First-principles data

- NaFeS3 in R-3, +2% biaxial strain in the (0001) plane: r2SCAN E$_{strain}$ 6.504 meV atom⁻¹, mean in-plane stress σ$_∥$ (positive = tensile) 2.627 GPa
- LaScS$_2$ in R3m: r2SCAN density of states within about 0.2 eV of the Fermi energy 0.323 states/eV per atom, free-carrier plasma energy averaged over all directions 2.449 eV, Drude plasma frequency for light polarized in the basal plane 2.712 eV, c-axis Drude plasma frequency 1.813 eV, orientationally averaged ρλ figure of merit 36.40 10⁻¹⁶ Ω m², basal-plane ρλ 30.84 10⁻¹⁶ Ω m²